Computed values

crystal & space group & method & remark & energy of mixing from CsYZnSe3 and CsYMgSe3 in the Cmcm structure [meV/atom] \\
\hline
Cs2Y2MgZnSe6 & Amm2 & optB88-vdW & doubtful: it includes the strain energy of another functional's geometry & 0.364 \\